First-principles data

Task: estimate the harmonic transition-state theory on RPBE//rev-vdW-DF2 result for the reaction Ru(acac)2(CO)2* → Ru(acac)(CO)2* + acac* on Ru(10-15) (acac: acetylacetonate) (remark: DFT didn't follow the whole path; the reactant is unbound in this method, so this means little).
Answer: log10 of the rate constant of the forward reaction in s⁻¹ at 200 °C 12.5, log10 of the rate constant of the forward reaction in s⁻¹ at 300 °C 12.5 and log10 of the rate constant of the forward reaction in s⁻¹ at 400 °C 12.5

Q: What does harmonic transition-state theory on optB88-vdW//rev-vdW-DF2 give for *MoOF4 → *MoF4 + *O on Mo(110) predosed with oxygen to 8.0 atoms nm⁻² (surface cell area 1.12 nm²) (remark: the same calculation in rev-vdW-DF2 missed its lab check on clean surfaces' barriers; the layer rearranges into a higher form than its reference, and a lower one may exist)?
A: The log10 of the rate constant of the forward reaction in s⁻¹ at 200 °C is 12.3, the log10 of the rate constant of the forward reaction in s⁻¹ at 300 °C is 12.3, the log10 of the rate constant of the forward reaction in s⁻¹ at 400 °C is 12.4, the 300 °C reverse rate constant per site at unit coverages, log10(k/s⁻¹) is 6.2 and the log10 of the reactive sticking coefficient at 300 °C, neglecting site blocking by the layer is 0.0.